Calculated properties

At the r2SCAN-D4//ωB97X-D3(BJ) level, gaseous CoCp(CO)(N2) (name: carbonyl(cyclopentadienyl)(dinitrogen)cobalt) (remark: a ground state's spin is unsure) shows an electronic energy of the triplet state with respect to the singlet state of 0.73 eV. According to PBE0-D3(BJ), the gas-phase reaction Nb(OEt)5 + H2 → NbH(OEt)4 + EtOH (remark: not checked against measurements) has a 298 K reaction enthalpy of 106.6 kJ mol⁻¹ and a reaction entropy change at 298 K, 1 bar of 60 J/(mol K). According to RPBE on r2SCAN geometries, a recoil event initiated on the germanium sublattice of Ge (#227) (E_PKA = 32.6 eV, single run, coordination 4 Ge, 144-atom box, 0 K, recoil angle ≈3° to [110] and 37° to a PKA-to-neighbor bond vector, impact parameter b = 0.2 Å for Ge 4.0 Å ahead) (remark: not checked against measurements) has a stored energy E_stored of the displacement damage after structural relaxation of 4.61 eV. At the DFT-r2SCAN level, an O atom (bonded to 3 In and 1 Zn; 3.38 Å from the defect) (the lower in shift of 2 such) at interstitial H (charge +1; as a hydroxyl; nearest metals In at 2.3 Å, In at 2.6 Å, Zn at 2.6 Å, In at 2.6 Å and In at 2.8 Å) in amorphous 4:1:1 indium-gallium-zinc oxide (remark: not checked against measurements; a learned potential made the glass; without the cell's charged background, about 0.2 eV higher per unit of positive charge; with the core hole its sign may differ) shows an O 1s binding energy shift without final-state effects, relative to the O average in the defect-free film of 0.17 eV and a change in the atom's initial-state O 1s binding energy on introducing the defect of 0.02 eV. At the HSE06 on r2SCAN geometries level, an In atom (neighbours O at 2.06, 2.09, 2.19, 2.21 and 2.23 Å; H at 2.01 Å; nearest metal In at 3.13 Å; 2.01 Å from the defect) at interstitial H (charge 0; as H on metal; nearest metals Ga at 1.8 Å, In at 2.0 Å, Zn at 2.4 Å, In at 2.5 Å and Ga at 2.8 Å) in amorphous 3:2:1 indium-gallium-zinc oxide (remark: a learned potential made the glass; the structure isn't a minimum in HSE06; this form is never the stable one in HSE06) shows a spin-up minus spin-down s-electron count in the atomic PAW sphere of -0.006 electrons, an atomic p spin population (PAW sphere) of -0.001 electrons and a spin-up minus spin-down d occupation in the atom's PAW sphere of 0.007 electrons. According to DFT-HSE06, ZrNiBi (#216) (at the r2SCAN equilibrium geometry) has a ρ₀λ figure of merit in the constant-mean-free-path approximation of 12.8 ×10⁻¹⁶ Ω m². According to transition-state theory on HSE06-D3(BJ)//r2SCAN+rVV10, the reaction [C6H6N]* + MoCl5 → Cl* + [C6H6N]MoCl4 at a full inhibitor layer of aniline (bound by aniline + OH* → C6H6N* + H2O; 4.2 per nm²) on amorphous HfO2 with 6.7 OH per nm² (1.19 nm² cell, gas at 10 Pa) (remark: not checked against measurements; from a constrained structure, not a true saddle; one patch of a glass that a learned potential made; with estimated vibrations) has a common logarithm of the rate coefficient for the reverse process (per second) at 400 °C of -0.2 and a log10 of the probability of reaction per gas-surface collision at 400 °C of -4.5. According to r2SCAN-D4/SMD//B3LYP-D4, the aqueous reaction in which H2O2 oxidizes the germanium cluster model Ge(GeH3)2F-H at its Ge–H bond (3 extra explicit H2O, [etchant] = 1 M, multistep oxidation pathway) (remark: this method missed its lab check; the change with temperature is unreliable; ωB97M-V's barriers for Ge and SiGe are far above those from measured etch rates) has a log10(k_Eyring/s⁻¹) per bond at 80 °C with 1 mol/L etchant of -4.0. According to r2SCAN + transition-state theory with a kT/h prefactor, an O vacancy near the interface of amorphous Al2O3 on cubic bixbyite In2O3(001) (2.4 Å into the bixbyite In2O3 from interface 1, total charge 0, reaction: the O vacancy + H2 → 2 H on its cations) (remark: one path at one site in one model; not checked against measurements) has a log10 k_f (k_f in s⁻¹, ZPE-corrected) at 125 °C of 10.0 and a log10 k_f (k_f in s⁻¹, ZPE-corrected) at 400 °C of 11.4. At the r2SCAN-D4/SMD//B3LYP-D4 level, Si-H oxidation of Si(OH)F2-H by CH3COOOH(aq) (3 extra explicit H2O, [etchant] = 1 M, multistep oxidation pathway) (remark: this method missed its lab check) shows a ΔG‡ at 25 °C (maximum rise in G from the reactants or any prior minimum) of 47.8 kJ mol⁻¹ and a log10(k_Eyring/s⁻¹) per bond at 25 °C with 1 mol/L etchant of 4.4. According to rev-vdW-DF2, atomic Br/Ir(111), clean surface (at an adsorbate coverage of 0.98 per square nanometre) (remark: the same calculation in r2SCAN+rVV10 missed its lab check) has an adsorption energy, defined as E(adsorbate/surface) − E(surface) − E(free adsorbate) of -3.00 eV and a ΔE_ads relative to ½ Br2(g) of -1.76 eV. At the ωB97X-D3(BJ) level, gaseous Si2F6 (name: hexafluorodisilane) shows a bond length between Si and F of 1.580 Å and a R_Si–Si of 2.320 Å.